Calculated properties

trigonal Cd3HgS2Te2 (space group P3m1) (at 6 GPa) was studied in PBEsol, where its average volume per atom equals 26.7 Å^3/atom.